Calculated properties

formula; case; functional; remark; Hf 4f7/2 BE (vs. E_vac of the adsorbate-free surface, one-point calibration to experiment) [eV]
bare m-HfO2(001) surface; "surface Hf atom (bonded to 5 O, and to O of the adsorbate; 0.9 Å below the adsorbate-free surface's top heavy atom; one of 2 alike) beside reacted EtOH (split into C2H5O (on Hf) and H (on O)), coverage 0.95 per nm²"; PBEsol ΔSCF on r²SCAN+rVV10 geometries; "its lab check passed, but had no case like this; the surface is metastable, as it has a lower form; its calibration, in a metal, may not carry over; other products may be lower; less sure for a transition metal in a compound"; 21.81